Computed values

Task: estimate the r²SCAN ΔSCF on r²SCAN+rVV10 geometries result for a surface Ni atom (bonded to 4 Si, and to I of the adsorbate; 0.1 Å above the adsorbate-free surface's top heavy atom; one of 2 alike) beside intact adsorbed SiI4 on bare Pnma-NiSi(010) (shortest cell edge along b) (coverage 0.89 per nm²) (remark: its lab check passed, but had no case like this; the thin slab distorts; the surface is metastable, as it has a lower form; partly dissociated, with a bond stretched by over 18%; at best metastable, as a reacted form is lower).
Answer: ΔBE(Ni 2p3/2) vs. the substrate peak -0.75 eV, Ni 2p3/2 BE shift from the substrate line (initial-state part only) -0.75 eV and final-state term of ΔEB(Ni 2p3/2) relative to the substrate peak 0.00 eV